According to PBE+D3, a neutral In interstitial in CuPt-ordered GaInAs2 (space group R3m) (28-atom cell, from the pure elements) (remark: doubtful: it includes the strain energy of another functional's geometry) has a defect formation enthalpy ΔH_f of 2.98 eV. According to WC, a neutral vacancy on the Bi sublattice (V_Bi) (7-fold site) in Sc2GaBi3 (space group P-6m2) (24-site supercell, all Δμ = 0 relative to the elemental phases) (remark: doubtful: it includes the strain energy of another functional's geometry) has a defect formation enthalpy ΔH_f of 1.24 eV. At the rev-vdW-DF2 level, a neutral H interstitial in HfZrSe4 (space group P-3m1) (24-atom cell, from the pure elements) (remark: doubtful: it includes the strain energy of another functional's geometry) shows a defect formation enthalpy ΔH_f of 1.01 eV. At the r2SCAN+rVV10 level, a neutral O interstitial defect (O_i) in Ti2MoSi6 (space group C222) (36-site supercell, all Δμ = 0 relative to the elemental phases) shows a defect formation enthalpy ΔH_f of -0.51 eV.